Simulation summary

* HfTiMoCu (space group P4mm, tetragonal): HSE06 (remark: without LO-TO splitting) highest optical phonon frequency at Γ 279 1/cm
* Rb2PdF3Cl (space group Amm2, orthorhombic): r2SCAN (remark: doubtful) hole conductivity effective mass (directional harmonic mean) 2.083 m_e